Computed values

r²SCAN+rVV10 predicts that CrCoTe2Br2 (P-1) has a max. atomic spin moment m_s of 3.284 μB.

r2SCAN predicts that the HfTiSi (1 0 1) surface (P4/nmm) (d_slab = 9.9 Å) has a mean distance to the closest neighbouring atom of 2.647 Å, a distance between the top and bottom atomic planes of the slab of 8.607 Å and a shortest interatomic distance of 2.568 Å.

r²SCAN+rVV10 predicts that Cr substituting for Zr in cubic BaZrO3 (Pm-3m) (12.5% Cr) has a net spin magnetisation per cell of 2 μB and a max. atomic spin moment m_s of 1.935 μB.

optB88-vdW gives a thin (100)-oriented layer of NbPt6Ni2 (~11 Å thick, indexed on the ordered crystal's axes, outermost Pt replaced by Au) a near-Fermi-level density of states (DOS, window half-width ≈ 0.2 eV) of 0.824 states/eV per atom.